compound & method & log10 of the hole concentration in cm⁻³ & acceptor energy level [eV] & decimal logarithm of the compensation charge density in cm⁻³ & chemical potential excess over saturation [eV] \\
\hline
4H-SiC, doped with 10^18.1 cm⁻³ Al, grown at 1300 °C with anion share 1 & VASP (PBEsol with hybrid band edges) & 15.95 & 0.354 & 13.48 & -0.388 \\